First-principles data

formula & symmetry & case & functional & remark & highest stable charge q [e] & lowest thermodynamically stable charge state [e] \\
\hline
Al1 As4 In3 & P$\bar{4}$3m & C substituting for In, alloy with an ordered atomic arrangement & r2SCAN+rVV10 with HSE06 band edges & this method missed its lab check & 1 & 0.00 \\